Calculated properties

K3TlSe2O8 (P-3m1, No. 164) | r2SCAN | minimum selenium–oxygen bond distance d_min 1.63 angstrom | minimum potassium–oxygen bond distance d_min 2.51 angstrom | minimum thallium–oxygen bond distance d_min 2.69 angstrom
Ta2CoSe5 (Cmcm, No. 63) | r2SCAN+rVV10 | plasma energy ħω_p 1.68 eV | rms band velocity at the Fermi level 3.23 ×10⁵ m/s | product of electrical resistivity ρ and carrier mean free path λ 64.0 ×10⁻¹⁶ Ω m² | minimum unscreened plasma frequency 0.46 eV | maximum plasma energy ħω_p 2.71 eV | best-axis ρλ 26.8 ×10⁻¹⁶ Ω m²
La3GeN (P4/mbm) | r2SCAN+rVV10 | mean atomic volume 25.1 Å3/atom
CrV3P6O24 (R3, No. 146) | r2SCAN+U | energy above hull (E_hull) 36 meV per atom | calculated density 3.01 g/cm³
Hf6Sn2Ge (P-62m) | r2SCAN | mean atomic volume 21.1 Å3/atom
Al2NiLi3O6 (P-1, No. 2) | r2SCAN+U | electron mass 4° off the [1−10] direction 2.8 m_0 | electron mass 30° off the [110] direction 18 m_0 | electron effective mass along a direction 15° from the reciprocal axis c* 40 m_0
Nb3In2Se4S2 (P-6m2, No. 187) | r2SCAN+rVV10 | magnitude of CQ(S) 1.34 MHz | maximum sulfur nuclear quadrupole resonance (NQR) frequency 0.671 MHz
AuRh2Zr2 (P4/mbm, No. 127) | r2SCAN | Zr 4d partial density of states at the Fermi level per eV per Zr atom 0.91 | Rh 4d partial density of states at the Fermi level per eV per Rh atom 0.35 | Au 5d partial density of states at the Fermi level per eV per Au atom 0.066
Sn2Pd6S (P-62m, No. 189) | r2SCAN | mean Bader charge on palladium atoms -0.17 e | mean Bader charge on tin atoms 0.74 e | mean Bader charge on sulfur atoms -0.45 e
Ni3Ca2O8 (C2/m, No. 12) | r2SCAN+U | mean Bader charge on calcium atoms 1.61 e | mean Bader charge on nickel atoms 1.56 e | mean Bader charge on oxygen atoms -0.99 e
Pd2MgLaGe2 (P-3m1, No. 164) | r2SCAN | EFG Vzz (La) -1.56 ×10²¹ V/m² | asymmetry parameter η of the La EFG tensor 0.00 | magnitude of CQ(La) 7.75 MHz | maximum lanthanum nuclear quadrupole resonance (NQR) frequency 1.66 MHz | EFG Vzz (Mg) 0.88 ×10²¹ V/m² | asymmetry parameter η of the Mg EFG tensor 0.00
Ni(ClO4)2 (R-3) | r2SCAN+rVV10 | mean atomic volume 12.3 Å3/atom